Q: What does HSE06 give for a Mg(Sn) center in chalcopyrite SnCdAs2 (1/8 substitution) (remark: doubtful: it includes the strain energy of another functional's geometry)?
A: The ΔE_sub is 0.89 eV.

Task: estimate the LDA result for an In(Cd) center (site 2 of 3) in ZnCd3Se2Te2 in Pm (1/12 substitution) (remark: doubtful: it includes the strain energy of another functional's geometry).
Answer: ΔE_sub 0.78 eV